Relaxed structures from a DFT study of interstitial In near the interface of amorphous HfO2 on amorphous InGaZn4O7

They can include metastable forms and reference structures, such as a clean host or a free molecule. Learned potentials proposed many of the starting structures, and made any amorphous part.

A periodic cell (Ga11Hf40In12O157Zn44, charge +2, net moment 1 μB), relaxed in r2SCAN:
264
Lattice="11 0 0 0 11 0 0 0 26.5684" pbc="T T T"
O 4.367 8.556 0.142
O 10.884 7.105 0.606
O 2.896 6.47 0.684
In 1.5 2.54 0.776
O 6.736 8.95 0.946
O 9.683 9.497 0.922
Zn 0.118 10.803 1.069
Zn 7.309 7.097 1.154
O 6.145 5.537 1.288
Zn 5.874 1.762 1.43
O 1.836 9.958 1.391
O 1.341 4.459 1.473
Zn 2.829 8.355 1.493
O 5.149 10.951 1.531
In 7.957 10.495 1.631
O 10.863 1.592 1.966
Zn 4.411 5.999 1.974
Zn 3.292 0.04 2.123
Zn 10.143 7.949 2.232
O 7.784 1.442 2.302
O 2.631 1.858 2.397
O 5.401 3.244 2.532
O 8.913 4.131 2.609
Zn 5.513 9.125 2.58
Ga 9.299 2.363 2.729
Zn 6.938 4.354 2.658
O 8.4 7.251 2.79
O 4.212 7.779 2.865
Zn 1.473 5.155 3.233
O 3.454 5.387 3.591
O 0.118 6.492 3.634
O 7.038 9.945 3.595
Zn 0.986 1.833 3.66
In 3.739 3.197 3.699
O 10.268 9.158 3.914
O 3.991 10.562 3.969
In 9.061 5.694 4.095
Zn 5.784 0.262 4.346
O 1.728 3.489 4.419
O 9.967 1.874 4.462
O 2.189 8.348 4.521
Zn 8.216 8.698 4.493
O 7.116 4.872 4.571
Ga 3.595 7.009 4.603
Zn 10.165 10.943 4.679
Ga 0.417 7.933 4.759
O 1.278 0.294 5.046
O 5.039 2.056 4.986
Ga 2.737 10.018 5.132
Zn 6.389 3.352 5.411
O 8.307 7.179 5.664
O 5.064 7.364 5.66
O 10.083 4.947 5.839
Zn 1.072 4.655 5.893
Zn 6.558 6.142 6.036
Zn 9.583 3.054 6.056
O 8.908 10.373 6.054
O 2.405 6.087 6.174
O 6.016 10.841 6.35
Ga 1.204 1.336 6.603
O 0.133 7.925 6.572
Zn 5.399 8.976 6.65
Zn 4.692 1.311 6.727
O 7.79 2.405 6.674
O 5.413 4.505 6.82
O 3.284 9.459 6.847
Ga 7.705 0.495 6.872
O 0.46 2.968 6.912
Zn 3.761 5.293 7.348
In 9.517 6.537 7.303
Zn 10.206 9.559 7.307
O 2.877 1.111 7.359
Zn 2.029 7.673 7.49
O 0.158 0.26 7.694
O 7.714 5.476 7.943
O 6.401 8.313 8.249
In 6.665 3.62 8.331
Ga 2.688 10.439 8.427
O 5.267 2.026 8.463
O 7.752 0.272 8.693
Zn 0.658 3.873 8.681
O 3.537 6.883 8.714
O 9.426 8.378 8.703
O 2.632 4.123 8.776
O 10.736 5.573 8.765
O 1.54 9.039 8.887
Zn 3.342 2.341 9.132
Zn 4.675 8.343 9.284
Ga 0.29 0.916 9.422
Zn 5.817 0.523 9.518
In 6.782 6.434 9.523
O 4.262 10.236 9.53
In 7.736 9.342 9.712
O 2.094 0.758 9.796
O 10.789 2.596 9.875
O 5.376 4.899 9.99
In 10.926 8.891 10.221
In 3.304 5.483 10.276
Zn 8.342 1.349 10.374
O 7.434 3.105 10.365
O 10.154 10.865 10.362
Ga 10.31 5.889 10.497
O 6.128 8.033 10.745
O 8.446 6.106 10.88
O 6.952 0 11.044
O 4.079 2.096 10.991
O 0.54 7.114 11.147
Zn 5.619 3.315 11.227
In 3.429 0.009 11.434
O 8.939 8.87 11.454
Zn 8.439 4.251 11.6
Zn 10.872 2.65 11.82
O 10.456 4.569 11.818
O 3.741 6.959 11.908
O 2.332 4.565 12.048
O 1.695 9.887 11.961
Zn 2.102 8.025 12.105
Zn 9.426 10.612 12.189
O 9.186 1.619 12.269
Zn 2.831 2.686 12.414
Ga 5.218 8.011 12.358
Zn 8.251 7.399 12.479
O 4.726 9.769 12.619
Zn 6.45 10.756 12.873
O 5.156 3.933 13.05
Zn 0.718 5.559 13.02
O 1.08 1.914 13.215
Zn 3.741 5.34 13.177
O 3.734 1.065 13.436
O 6.433 7.07 13.402
O 8.197 4.125 13.566
Zn 1.098 10.846 13.589
O 6.657 1.564 13.753
Ga 8.353 2.275 13.807
O 9.53 6.801 13.834
O 1.471 7.292 13.792
O 10.253 10.055 13.856
Zn 6.41 5.04 14.045
Zn 10.8 8.195 14.278
O 7.243 9.642 14.263
Hf 4.942 2.218 14.612
Zn 4.005 10.372 14.647
O 0.098 4.498 14.764
O 3.115 3.225 14.925
O 3.463 5.938 14.928
O 4.496 8.463 14.947
Hf 1.171 2.811 15.102
Hf 9.222 5.307 15.148
O 2.053 9.993 15.094
O 9.379 1.593 15.179
Hf 8.794 10.431 15.35
Hf 2.646 7.755 15.507
Hf 6.508 7.938 15.454
O 7.316 6.014 15.557
O 5.494 3.899 15.775
O 4.829 0.773 16.025
O 8.434 8.494 16.133
O 0.64 7.676 16.213
O 8.276 3.852 16.259
O 0.886 1.408 16.393
Hf 3.684 4.703 16.504
O 10.391 9.999 16.544
O 7.607 0.525 16.588
O 1.766 3.892 16.906
O 9.762 6.104 16.987
O 5.443 6.587 16.965
O 5.966 9.156 17.059
Hf 1.391 10.422 17.115
Hf 8.775 2.151 17.231
In 0.826 5.706 17.263
O 2.861 6.467 17.311
O 2.924 9.014 17.263
Hf 6.67 4.791 17.363
Hf 9.966 8.177 17.399
Hf 5.871 0.148 17.702
O 10.261 3.619 18.146
Hf 4.554 8.066 18.079
O 7.252 2.92 18.323
O 4.734 4.3 18.272
O 10.095 1.02 18.372
O 2.09 0.711 18.461
Hf 0.883 2.296 18.539
O 0.425 9.219 18.673
O 7.671 5.901 18.764
O 8.763 8.678 18.959
O 4.739 9.955 18.977
O 7.417 0.292 19.07
O 5.089 1.558 19.21
O 0.271 6.341 19.189
O 2.093 3.829 19.44
Hf 9.415 5.065 19.393
Hf 9.258 10.646 19.687
O 5.521 7.44 19.803
Hf 4.092 3.306 20.006
Hf 7.09 2.003 20.345
Hf 7.577 7.713 20.315
O 0.417 1.991 20.523
O 8.533 3.607 20.463
Hf 1.109 8.816 20.506
Hf 4.294 0.032 20.567
Hf 1.591 5.438 20.595
O 2.615 7.355 20.652
O 2.375 10.301 20.78
O 8.854 1.125 20.938
O 10.707 4.66 21.041
O 8.865 6.429 21.012
O 3.249 1.745 21.096
O 5.806 3.474 21.068
O 10.789 10.299 21.093
O 8.238 9.519 21.305
O 3.422 4.798 21.413
O 6.055 0.567 21.482
Hf 9.87 2.721 21.731
Hf 4.607 7.343 21.691
O 4.684 9.426 21.832
Hf 1.498 0.853 21.869
O 0.032 7.724 21.951
O 6.64 7.949 22.176
O 1.326 5.682 22.61
O 5.652 5.86 22.628
O 7.759 2.522 22.714
Hf 9.989 5.935 22.712
Hf 6.531 10.017 22.703
O 1.466 2.963 22.813
Hf 9.887 9.818 22.944
O 10.725 1.072 23.026
Hf 6.426 4.043 23
O 1.308 9.569 23.075
O 10.133 3.909 23.407
Hf 2.764 4.306 23.381
O 3.549 7.416 23.415
O 8.119 5.437 23.481
Hf 1.52 7.563 23.528
O 4.576 3.342 23.625
O 8.244 10.809 23.6
O 2.462 0.767 23.71
O 8.936 8.076 23.694
Hf 7.017 7.06 24.12
O 5.692 0.543 24.24
O 6.082 8.892 24.51
Hf 0.349 2.419 24.559
O 10.91 6.674 24.59
Hf 7.676 1.436 24.693
Hf 4.058 1.714 24.851
O 2.423 5.659 24.894
O 10.627 9.738 24.891
O 7.108 3.52 25.034
Hf 1.769 10.352 25.027
Zn 9.026 4.054 25.115
O 5.54 6.051 25.231
O 9.446 2.012 25.251
O 2.345 2.976 25.28
O 2.043 8.349 25.339
Hf 3.868 7.113 25.503
Hf 9.796 8.091 25.733
O 3.613 10.939 25.809
O 10.939 4.053 25.859
O 8.108 7.04 25.913
O 0.852 0.921 26.034
Hf 5.532 10.113 26.13
O 7.229 0.356 26.347
Zn 5.825 4.333 26.32
O 4.976 2.547 26.393
Hf 1.048 5.662 26.46

A periodic cell (Ga11Hf40In12O157Zn44, net moment 1 μB), relaxed in r2SCAN:
264
Lattice="11 0 0 0 11 0 0 0 26.5684" pbc="T T T"
O 4.434 8.589 0.144
O 10.982 7.112 0.563
O 2.976 6.47 0.687
In 1.479 2.54 0.847
O 6.793 8.956 0.945
O 9.74 9.485 0.887
Zn 7.365 7.098 1.12
Zn 0.148 10.803 1.061
O 6.19 5.545 1.301
O 1.915 9.976 1.259
Zn 5.914 1.786 1.468
O 1.331 4.489 1.494
Zn 2.896 8.363 1.471
O 5.199 10.969 1.526
In 8.016 10.492 1.623
O 10.86 1.577 2.017
Zn 4.451 5.99 2
Zn 3.335 0.057 2.102
Zn 10.171 7.912 2.191
O 7.804 1.44 2.3
O 2.63 1.844 2.459
Zn 5.554 9.121 2.541
O 5.385 3.262 2.562
O 8.906 4.129 2.655
Zn 6.932 4.361 2.689
Ga 9.3 2.365 2.772
O 8.427 7.254 2.783
O 4.244 7.788 2.878
Zn 1.471 5.179 3.245
O 3.456 5.405 3.613
O 0.107 6.508 3.642
O 7.052 9.958 3.591
Zn 0.984 1.836 3.707
In 3.728 3.206 3.738
O 10.267 9.179 3.898
O 3.974 10.564 3.963
In 9.043 5.711 4.119
Zn 5.77 0.239 4.36
O 1.711 3.514 4.438
O 9.951 1.878 4.507
O 2.18 8.354 4.521
Zn 8.219 8.713 4.495
O 7.092 4.879 4.605
Ga 3.598 7.026 4.617
Zn 10.142 10.944 4.711
Ga 0.4 7.953 4.762
O 5.023 2.046 5.007
O 1.264 0.296 5.069
Ga 2.728 10.026 5.138
Zn 6.364 3.354 5.445
O 8.277 7.195 5.668
O 5.046 7.375 5.696
Zn 1.044 4.68 5.913
O 10.05 4.962 5.861
Zn 9.551 3.069 6.095
Zn 6.525 6.138 6.077
O 8.876 10.362 6.072
O 2.381 6.102 6.215
O 5.985 10.837 6.362
Ga 1.17 1.352 6.62
O 0.096 7.931 6.569
Zn 4.658 1.306 6.748
O 7.757 2.409 6.701
Zn 5.353 8.981 6.71
O 5.338 4.491 6.838
Ga 7.675 0.493 6.893
O 0.442 2.991 6.923
O 3.261 9.479 6.858
In 9.464 6.562 7.324
Zn 10.185 9.556 7.345
O 2.836 1.126 7.388
Zn 3.702 5.29 7.432
Zn 1.988 7.673 7.519
O 0.084 0.292 7.68
O 7.623 5.514 7.936
O 6.335 8.34 8.318
In 6.584 3.635 8.367
Ga 2.635 10.454 8.44
O 5.208 2.018 8.486
O 7.696 0.268 8.709
Zn 0.611 3.885 8.708
O 9.396 8.383 8.736
O 2.577 4.144 8.835
O 10.665 5.572 8.766
O 3.476 6.903 8.791
O 1.453 9.074 8.849
Zn 3.288 2.356 9.17
Ga 0.199 0.925 9.415
Zn 4.612 8.366 9.393
In 6.695 6.444 9.55
Zn 5.721 0.519 9.564
O 4.164 10.251 9.568
O 1.998 0.766 9.815
O 10.647 2.598 9.817
In 7.696 9.34 9.751
O 5.3 4.893 9.991
In 10.921 8.923 10.289
Zn 8.241 1.36 10.363
O 7.341 3.12 10.385
In 3.245 5.515 10.378
O 10.077 10.864 10.36
Ga 10.23 5.908 10.493
O 6.029 7.984 10.821
O 8.37 6.114 10.872
O 4.009 2.093 11.02
O 6.875 10.982 11.045
O 0.483 7.103 11.13
Zn 5.531 3.336 11.286
O 8.886 8.861 11.488
In 3.258 10.991 11.492
Zn 8.341 4.271 11.623
Zn 10.742 2.625 11.768
O 10.344 4.546 11.773
O 2.228 4.612 12.029
O 1.516 9.805 11.969
O 3.639 6.891 12.068
O 9.043 1.601 12.246
Zn 2.005 7.962 12.205
Zn 9.364 10.623 12.196
Zn 2.702 2.693 12.362
Zn 8.161 7.39 12.497
Ga 5.114 7.945 12.473
O 4.607 9.711 12.534
Zn 6.259 10.773 12.849
O 0.985 1.869 13.016
Zn 0.588 5.435 13.027
O 5.116 3.977 13.085
O 6.407 7.003 13.426
O 3.655 0.929 13.459
Zn 3.522 5.19 13.465
O 8.104 4.095 13.583
O 6.455 1.592 13.71
Zn 0.995 10.892 13.689
Ga 8.177 2.244 13.772
O 9.445 6.688 13.812
O 1.308 7.113 13.837
O 10.128 10.009 13.88
Zn 6.327 5.043 14.064
Zn 10.643 8.14 14.235
O 7.01 9.585 14.203
O 2.966 3.263 14.342
Zn 4 10.288 14.594
Hf 4.763 2.244 14.65
O 10.971 4.313 14.731
O 4.402 8.309 14.793
Hf 1.197 2.727 15.02
O 2.117 9.773 14.952
O 9.153 1.494 15.125
Hf 9.158 5.221 15.176
Hf 8.57 10.383 15.237
O 3.411 5.871 15.266
Hf 2.495 7.73 15.449
Hf 6.342 7.84 15.492
O 0.851 0.908 15.616
O 7.217 5.897 15.618
O 4.624 0.734 16.047
O 5.24 3.802 15.953
O 8.299 8.437 16.013
O 0.432 8.252 16.115
O 7.282 0.495 16.379
O 8.323 3.755 16.357
O 2.083 3.271 16.821
Hf 1.146 10.309 16.841
O 9.917 10.258 16.76
O 9.751 6.212 16.891
Hf 3.565 4.805 17.015
O 5.317 6.53 17.039
O 5.793 9.101 17.001
In 0.825 5.704 17.118
Hf 8.553 1.885 17.179
Hf 9.787 8.225 17.341
O 2.762 8.666 17.28
Hf 6.683 4.714 17.423
Hf 5.718 0.074 17.631
O 1.867 0.653 18.093
O 10.746 4.022 18.175
Hf 4.428 7.91 18.242
O 10.121 1.369 18.329
O 7.258 2.911 18.366
O 4.937 4.217 18.462
Hf 0.987 2.356 18.577
O 3.182 6.199 18.576
O 0.155 9.408 18.653
O 7.591 0.403 18.819
O 7.746 5.87 18.756
O 8.599 8.732 18.893
O 4.669 9.877 18.976
O 5.103 1.473 19.21
O 0.375 6.73 19.291
O 2.339 3.768 19.41
Hf 9.565 5.139 19.398
Hf 9.402 10.634 19.543
O 5.652 7.459 19.868
Hf 4.236 3.229 20.092
Hf 7.242 1.98 20.3
Hf 1.895 5.616 20.272
Hf 7.664 7.722 20.349
Hf 1.073 8.777 20.344
O 8.71 3.61 20.372
O 0.638 1.98 20.557
O 2.398 10.3 20.586
Hf 4.368 10.952 20.588
O 9.007 1.112 20.834
O 2.717 7.571 20.799
O 10.932 4.695 20.93
O 9.007 6.452 21.018
O 5.959 3.4 21.12
O 10.908 10.338 21.057
O 3.381 1.651 21.215
O 3.665 4.989 21.297
O 8.412 9.526 21.251
O 6.228 0.481 21.371
Hf 10.037 2.719 21.656
Hf 4.728 7.346 21.711
Hf 1.613 0.716 21.887
O 4.721 9.444 21.928
O 0.043 7.95 22.021
O 6.737 8.023 22.199
O 1.476 5.872 22.412
O 5.867 5.875 22.628
Hf 10.237 5.908 22.607
O 7.936 2.531 22.674
Hf 6.605 10.065 22.751
O 1.754 3.168 22.932
Hf 9.952 9.836 22.864
O 10.851 1.136 22.968
Hf 6.596 4.042 23.004
O 1.613 9.734 23.058
Hf 2.979 4.582 23.221
O 10.339 3.913 23.301
O 3.667 7.275 23.425
Hf 1.649 7.712 23.424
O 8.329 5.451 23.502
O 4.689 3.442 23.645
O 8.336 10.85 23.563
O 8.951 8.181 23.737
O 2.377 0.953 23.842
Hf 7.157 7.07 24.108
O 5.786 0.571 24.197
Hf 0.579 2.432 24.521
O 0.053 6.724 24.493
O 6.145 8.885 24.537
Hf 7.81 1.462 24.69
O 10.782 9.705 24.792
Hf 4.106 1.844 24.871
O 2.537 5.618 24.909
O 7.232 3.532 24.999
Zn 9.183 4.086 24.982
Hf 1.873 10.396 25.101
O 9.589 2.05 25.158
O 5.653 6.078 25.241
O 2.183 8.364 25.277
Hf 3.958 7.115 25.514
O 2.457 2.909 25.568
Hf 9.906 8.097 25.664
O 0.046 4.071 25.796
O 3.734 10.998 25.764
O 8.223 7.035 25.92
O 0.855 0.9 26.078
Hf 5.613 10.145 26.099
O 7.344 0.339 26.317
Zn 5.946 4.366 26.284
O 5.163 2.559 26.38
Hf 1.141 5.649 26.427

A periodic cell (Ga11Hf40In12O157Zn44, charge +3), relaxed in r2SCAN:
264
Lattice="11 0 0 0 11 0 0 0 26.5684" pbc="T T T"
O 4.349 8.588 0.175
O 10.9 7.135 0.61
O 2.897 6.497 0.695
In 1.546 2.534 0.805
O 9.693 9.526 0.908
O 6.734 8.973 0.963
Zn 0.149 10.81 1.078
Zn 7.319 7.125 1.167
O 6.156 5.564 1.308
Zn 5.897 1.787 1.452
O 1.361 4.464 1.481
Zn 2.826 8.368 1.528
O 1.827 9.963 1.53
In 7.966 10.514 1.634
O 5.159 10.979 1.572
O 10.894 1.606 1.977
Zn 4.418 6.024 1.981
Zn 3.308 0.044 2.173
Zn 10.158 7.975 2.231
O 7.811 1.456 2.32
O 2.662 1.868 2.432
O 5.438 3.258 2.576
O 8.939 4.146 2.62
Zn 5.525 9.139 2.601
Ga 9.328 2.378 2.731
Zn 6.966 4.38 2.663
O 8.421 7.269 2.8
O 4.228 7.791 2.891
Zn 1.49 5.165 3.236
O 3.468 5.401 3.603
O 0.136 6.499 3.646
O 7.061 9.959 3.606
Zn 1.006 1.845 3.677
In 3.76 3.217 3.715
O 10.28 9.169 3.923
O 4.02 10.558 4.008
In 9.084 5.71 4.103
Zn 5.809 0.274 4.355
O 1.749 3.502 4.431
O 9.989 1.883 4.47
Zn 8.233 8.707 4.498
O 7.145 4.88 4.586
Ga 3.613 7.02 4.615
O 2.203 8.351 4.551
Zn 10.175 10.953 4.687
Ga 0.428 7.943 4.766
O 5.049 2.059 5.002
O 1.299 0.303 5.058
Ga 2.75 10.022 5.15
Zn 6.4 3.356 5.397
O 8.323 7.191 5.675
O 5.072 7.363 5.689
Zn 1.081 4.666 5.895
O 10.094 4.955 5.852
Zn 6.576 6.147 6.04
Zn 9.593 3.062 6.057
O 8.923 10.389 6.067
O 2.412 6.091 6.191
O 6.033 10.844 6.36
Ga 1.217 1.341 6.612
O 0.138 7.929 6.577
Zn 4.697 1.298 6.732
O 7.801 2.412 6.679
Zn 5.414 8.985 6.657
O 5.422 4.503 6.816
Ga 7.716 0.501 6.894
O 0.473 2.971 6.905
O 3.298 9.475 6.867
Zn 3.778 5.299 7.345
In 9.528 6.546 7.314
Zn 10.209 9.556 7.318
O 2.884 1.127 7.388
Zn 2.035 7.677 7.496
O 0.182 0.246 7.692
O 7.713 5.481 7.937
In 6.675 3.62 8.321
O 6.414 8.326 8.258
Ga 2.68 10.443 8.442
O 5.285 2.027 8.451
O 7.763 0.275 8.708
Zn 0.661 3.885 8.671
O 3.561 6.892 8.709
O 9.435 8.382 8.72
O 2.637 4.128 8.774
O 10.747 5.587 8.77
O 1.543 9.035 8.889
Zn 3.345 2.341 9.128
Zn 4.683 8.36 9.298
Ga 0.278 0.911 9.415
In 6.782 6.446 9.51
Zn 5.784 0.548 9.558
O 4.244 10.236 9.551
In 7.747 9.355 9.729
O 2.072 0.744 9.821
O 10.727 2.591 9.789
O 5.385 4.902 9.971
In 10.952 8.902 10.248
O 7.435 3.089 10.342
In 3.313 5.503 10.262
Zn 8.331 1.316 10.41
O 10.165 10.865 10.384
Ga 10.312 5.907 10.503
O 6.119 8.017 10.743
O 8.444 6.113 10.851
O 4.104 2.058 10.951
O 6.922 10.982 11.037
O 0.542 7.121 11.147
Zn 5.619 3.298 11.193
O 8.951 8.894 11.464
In 3.38 10.954 11.46
Zn 8.403 4.262 11.576
Zn 10.812 2.638 11.721
O 10.426 4.555 11.786
O 3.725 6.942 11.918
O 2.341 4.558 11.96
O 1.652 9.815 12.026
Zn 2.049 7.95 12.236
O 9.175 1.567 12.286
Zn 2.815 2.666 12.333
Zn 9.538 10.586 12.258
Ga 5.219 7.965 12.373
Zn 8.255 7.417 12.457
O 4.746 9.725 12.616
Zn 6.488 10.709 12.874
O 1.081 1.961 12.985
O 5.135 3.872 13.008
Zn 0.707 5.391 13.046
Zn 3.688 5.288 13.158
O 3.7 0.98 13.369
O 6.481 7.039 13.36
O 8.133 4.082 13.515
O 6.681 1.523 13.753
Ga 8.377 2.246 13.836
O 9.537 6.768 13.769
Zn 1.175 10.705 13.766
O 1.493 7.021 13.87
Zn 6.312 5.02 14.036
O 10.262 9.968 13.954
O 7.274 9.608 14.267
Zn 10.832 8.072 14.372
Hf 4.907 2.162 14.5
Zn 4.093 10.241 14.605
O 2.984 3.127 14.777
O 0.04 4.373 14.761
O 3.759 5.777 14.946
O 4.579 8.316 14.928
Hf 1.005 2.523 14.957
Hf 9.178 5.258 15.03
O 2.283 9.579 15.005
O 9.565 1.742 15.193
Hf 6.54 7.918 15.422
Hf 8.822 10.354 15.42
O 7.246 5.965 15.518
Hf 2.72 7.52 15.542
O 1.101 0.701 15.584
O 5.43 3.752 15.779
O 4.795 0.74 15.948
O 8.497 8.44 16.133
O 0.666 8.027 16.207
O 8.231 3.881 16.258
Hf 3.503 4.387 16.406
O 7.609 0.653 16.459
O 9.836 6.136 16.744
O 10.256 10.07 16.808
O 1.606 3.305 16.87
Hf 1.379 10.125 16.915
O 2.419 6.004 17.006
O 5.482 6.698 17.039
O 6.073 9.31 16.993
Hf 8.716 2.207 17.237
Hf 6.588 4.834 17.313
In 0.582 5.171 17.288
O 2.993 8.686 17.333
Hf 10.031 8.075 17.468
Hf 5.886 0.288 17.623
Hf 4.771 8.242 18.091
O 1.875 0.634 18.166
O 10.248 3.686 18.186
O 4.63 4.309 18.189
O 7.225 3.004 18.347
O 10.084 1.157 18.372
Hf 0.851 2.219 18.657
O 7.681 5.925 18.696
O 0.478 9.108 18.721
O 4.777 10.118 18.927
O 7.463 0.401 18.977
O 8.762 8.71 18.983
O 0.128 6.29 19.11
O 5.087 1.645 19.197
O 2.031 3.914 19.381
Hf 9.315 5.082 19.485
Hf 9.262 10.677 19.638
O 5.576 7.538 19.849
Hf 4.073 3.395 19.981
Hf 7.073 2.046 20.338
Hf 7.594 7.803 20.375
O 8.482 3.628 20.542
Hf 1.135 8.899 20.548
Hf 4.305 0.123 20.554
O 0.412 2.025 20.61
Hf 1.519 5.503 20.556
O 2.578 7.388 20.688
O 2.375 10.424 20.704
O 8.842 1.152 20.92
O 3.206 1.823 21.021
O 5.78 3.522 21.069
O 10.674 4.681 21.09
O 8.82 6.45 21.054
O 10.766 10.357 21.083
O 8.219 9.588 21.302
O 3.369 4.84 21.384
O 6.053 0.621 21.48
Hf 4.595 7.398 21.703
Hf 9.831 2.728 21.792
O 4.66 9.491 21.815
Hf 1.51 0.881 21.924
O 10.996 7.784 21.977
O 6.62 8.023 22.231
O 1.303 5.73 22.601
O 5.642 5.9 22.61
O 7.745 2.541 22.75
Hf 9.979 5.966 22.748
Hf 6.481 10.08 22.746
O 1.475 2.984 22.881
Hf 9.857 9.859 22.927
Hf 6.414 4.085 23.005
O 1.372 9.627 23.005
O 10.728 1.09 23.075
O 10.116 3.932 23.448
Hf 2.755 4.369 23.351
O 3.54 7.442 23.419
O 8.101 5.468 23.508
Hf 1.506 7.609 23.518
O 4.559 3.396 23.643
O 8.222 10.838 23.62
O 2.549 0.792 23.692
O 8.917 8.11 23.706
Hf 7.009 7.107 24.142
O 5.676 0.581 24.256
O 6.039 8.929 24.545
Hf 0.325 2.471 24.617
O 10.912 6.705 24.596
Hf 7.664 1.473 24.721
O 10.666 9.731 24.838
Hf 4.058 1.776 24.89
O 2.417 5.688 24.898
O 7.092 3.553 25.049
Hf 1.79 10.398 24.985
Zn 8.998 4.099 25.149
O 5.531 6.09 25.241
O 9.428 2.039 25.296
O 2.056 8.408 25.323
O 2.327 2.983 25.351
Hf 3.858 7.156 25.513
Hf 9.805 8.123 25.732
O 10.903 4.099 25.889
O 8.115 7.074 25.927
O 3.595 10.994 25.853
O 0.85 0.917 26.035
Hf 5.509 10.147 26.166
Zn 5.823 4.379 26.331
O 7.207 0.392 26.372
O 4.985 2.591 26.433
Hf 1.052 5.675 26.476
